glassy CaMgSi2O6, one H2 molecule, deepest energy well in a single cell, centered 2.13 Å from the closest atom of the undisturbed matrix, with a closest contact of 2.17 Å between H and O
functional: r²SCAN+rVV10
remark: not checked against measurements; a learned potential made the glass; bonds of the glass change
solution energy (from the free gas, negative if bound): 0.00 eV
zero-point correction to the solution energy: 0.15 eV